First-principles data

## free-standing (111) slab of nonpolar orthorhombic (Pbcn) HfO2 with 5 cation layers, hkl in the 4.9 × 5.7 × 5.2 Å cell setting, NH-for-O substitution at 2 per 48 Å² on each face
LDA on r2SCAN+rVV10 geometries results
remark: not checked against measurements; it may have no barrier to the lower form; sensitive to the arrangement of H; only metastable
size of the vacuum-level shift from one face to the other: 0.30 eV

## isolated slab with 8 metal-atom layers built from bulk P21/c ZrO2 in the (-101) orientation, surface loading of 3 H2O for every 35 Å² of each face
PBEsol on r2SCAN+rVV10 geometries results
remark: not checked against measurements; sensitive to the arrangement of H
size of the vacuum-level shift from one face to the other: 0.00 eV